{"compound": "MgYAgAu", "space_group": "I4/mmm", "method": "PET-OMAD-S (machine-learned potential)", "volume per atom [Å^3/atom]": 20.1}
{"compound": "Ti2Pt3Ga", "space_group": "P4/mmm", "method": "DFT (LDA)", "volume per atom [Å^3/atom]": 14.9}
{"compound": "YIn2Sc3O6", "space_group": "#12", "method": "DFT (r2SCAN)", "volume per atom [Å^3/atom]": 15.7}
{"compound": "Ti4Fe", "space_group": "#87", "system": "P = 6 GPa", "method": "hybrid DFT (HSE06)", "volume per atom [Å^3/atom]": 14.7}
{"compound": "HfZrMoRh", "space_group": "#216", "method": "r2SCAN+rVV10", "volume per atom [Å^3/atom]": 17.5}
{"compound": "Hf3SnO8", "space_group": "I-42m", "method": "DFT (r2SCAN)", "volume per atom [Å^3/atom]": 11.2}
{"compound": "TiIrGe", "space_group": "P-6m2", "system": "+1.5% uniaxial strain along [0001]", "method": "r2SCAN+SOC", "volume per atom [Å^3/atom]": 15.1}
{"compound": "Cs2PbCl2At2", "space_group": "I4/mmm", "system": "at 3 GPa", "method": "rSCAN", "volume per atom [Å^3/atom]": 39.5}
{"compound": "ScZn2", "space_group": "#191", "system": "(0001) in-plane biaxial strain of -2%", "method": "PET-OMat-S (machine-learned potential)", "volume per atom [Å^3/atom]": 17.2}
{"compound": "Ir2CoNiCu2Al6", "space_group": "#107", "method": "DFT (PBEsol)", "volume per atom [Å^3/atom]": 12.6}
{"compound": "K2GeSeTe", "space_group": "#11", "method": "BEEF-vdW", "volume per atom [Å^3/atom]": 39.1}
{"compound": "Cu2Ga2SeSTe2", "space_group": "C2", "method": "HISS", "volume per atom [Å^3/atom]": 23.6}